Computed values

Task: estimate the HSE06 result for neutral Al on the Zn site in Ba4ZnAl (space group P4/mmm, tetragonal) (24-atom simulation cell, with respect to the elemental phases) (remark: doubtful: it includes the strain energy of another functional's geometry).
Answer: formation energy 0.0 eV

Task: estimate the HSE06 result for the neutral Zr self-interstitial in Zr2Ru12Si7 (space group P-6, hexagonal) (42-atom simulation cell, with respect to the elemental phases) (remark: doubtful: it includes the strain energy of another functional's geometry).
Answer: formation energy 1.9 eV

Task: estimate the MACE-MPA-0+D3(BJ) (machine-learned potential) result for neutral In on the Al site (site 3 of 3) in InAl5As6 (space group R3, rhombohedral) (24-atom simulation cell, with respect to the elemental phases).
Answer: formation energy 0.6 eV

Task: estimate the PET-OMat-S (machine-learned potential) result for neutral P on the Al site in Ga2AlBP4 (space group P3m1, trigonal) (32-atom simulation cell, with respect to the elemental phases).
Answer: formation energy 2.5 eV

Q: What does PET-OMat-S (machine-learned potential) give for the neutral Rh self-interstitial in SrRh6SiAs3 (space group P-6m2, hexagonal) (33-atom simulation cell, with respect to the elemental phases)?
A: The formation energy is 4.3 eV.

Q: What does rev-vdW-DF2 give for a neutral Ge vacancy (next to 2 Ge, 2 Pd and 4 Pt) in Pt7PdGe3Si5 (space group Pm) (32-atom cell, from the pure elements) (remark: doubtful: it includes the strain energy of another functional's geometry)?
A: The formation energy is 0.6 eV.

Q: What does MACE-MPA-0 (machine-learned potential) give for neutral Co on the vanadium site in V6RhCo (space group Pm-3, cubic) (32-atom simulation cell, with respect to the elemental phases)?
A: The formation energy is 0.3 eV.

Task: estimate the GAM result for neutral interstitial H in Rb2NaScBr6 (space group I4/m, tetragonal) (30-atom simulation cell, with respect to the elemental phases) (remark: doubtful: it includes the strain energy of another functional's geometry).
Answer: formation energy 2.4 eV

Q: What does HSE06 give for a neutral Se vacancy (site 2 of 3) in La3PSe2 (space group C2/m) (36-atom cell, from the pure elements) (remark: doubtful: it includes the strain energy of another functional's geometry)?
A: The formation energy is 4.8 eV.

Task: estimate the SOGGA result for a neutral Rb interstitial in Rb2NiBr4Cl2 (space group I4/mmm) (36-atom cell, from the pure elements) (remark: doubtful: it includes the strain energy of another functional's geometry).
Answer: formation energy -2.4 eV

Q: What does SevenNet-0 (machine-learned potential) give for a neutral O vacancy (6-fold site) in Ca6GeO8 (space group Fm-3m, cubic) (30-atom simulation cell, with respect to the elemental phases)?
A: The formation energy is 7.4 eV.

Task: estimate the HSE06 result for neutral Te on the S site in ordered Cd0.75Zn0.25S0.25Te0.75 (space group Amm2, orthorhombic) (32-atom simulation cell, with respect to the elemental phases) (remark: doubtful: it includes the strain energy of another functional's geometry).
Answer: formation energy -0.1 eV